* WNbTa2O6 in R3: PET-MAD-S 1.6 (machine-learned potential) G_Hill 99.07 GPa, isotropic Young's modulus in the Voigt–Reuss–Hill (VRH) scheme 260.9 GPa, elastic constant C11 318.2 GPa, elastic constant C12 172.2 GPa, elastic constant C13 185.4 GPa, elastic constant C33 446.5 GPa